Computed values

magnesium cadmium zinc telluride (Mg2CdZn2Te5) (space group I-4m2), (1110)-oriented surface, outermost layer Mg2CdZn2Te5, subsurface Mg2CdZn2Te5
functional: r²SCAN+rVV10
mean of the two principal surface stresses (tension positive): 0.2 N/m

niobium rhenium silicide (NbReSi) (space group Ima2), (011)-oriented surface, outermost layer 2 Nb, subsurface 2 Si and, on the other side, outermost layer Nb, subsurface Nb and 2 Si
functional: DFT (r2SCAN)
average surface energy: 2.94 J m-2
average tensile surface stress (τ11 + τ22)/2: 4.1 N/m

NdSeF (space group P4/nmm), (111) surface, ending in Nd over Se, from the bulk band edges
functional: hybrid DFT (HSE06)
remark: 4f levels left out
CBM depth below vacuum: 3.00 eV

FeSi2 (space group Cmce), N on Si's site, site 16g at 0.13 0.23 0.45
functional: r²SCAN with HSE06 band edges
ε(+/0) − Ev: 0.37 eV
Ec − ε(+/0): 1.23 eV
ε(0/-) − Ev: 0.68 eV
Ec − ε(0/-): 0.92 eV

beta-TiBa2O4, Cr_Ti, in the growth that favours it most
functional: r²SCAN with HSE06 band edges
remark: Its formation energy is below zero at every Fermi level, so either the crystal takes up this defect in bulk, or a competing phase that would limit it isn't listed
formation energy at the VBM for charge state +2: -4.78 eV
formation energy at the VBM for charge state +1: -2.89 eV
formation energy at the VBM for charge state 0: -0.14 eV
formation energy at the VBM for charge state -1: 4.51 eV
formation energy at the VBM for charge state -2: 9.62 eV
formation energy at the VBM for charge state -3: 15.19 eV

Zn0.875Ru0.125O (space group P63mc), random alloy
functional: DFT (r2SCAN)
remark: Its Ru was calculated without spin, though such an ion may have a moment. In our three tests the state with spin was the lower, so these values may be a wrong state's
volume: 11.8 Å³ per atom

CaP4O11 (space group Cmce), Li_Ca
functional: r²SCAN with HSE06 band edges
remark: further charges may be stable
zero-phonon energy for electron capture at a centre of charge 0: 4.84 eV
structural relaxation energy after a defect of charge 0 captures an electron: 1.58 eV
average phonon energy for electron capture in charge state 0: 96 meV
S (Huang–Rhys, lower bound) for e⁻ capture at q = 0: 16.5
classical activation energy for non-radiative electron capture by a centre of charge 0: 1.67 eV
Eem (radiative e⁻ capture, initial charge 0): 3.25 eV

yttrium cobalt boride (YCo2B2) (space group I4/mmm), (001)-oriented surface, outermost layer Y, subsurface B
functional: DFT (r2SCAN)
electron work function: 3.37 eV